First-principles data

We ran r2SCAN+rVV10 on orthorhombic V$_2$B$_3$(111)/trigonal SnSe$_2$(0001) and found that its smallest cross-interface atomic separation is 1.97 Å and its interface dipole potential step ΔV is -0.477 eV. We ran r2SCAN+rVV10 on cubic LaS(100)/cubic CaSe(100) and found that its smallest cross-interface atomic separation is 2.87 Å and its interface dipole potential step ΔV is -0.587 eV.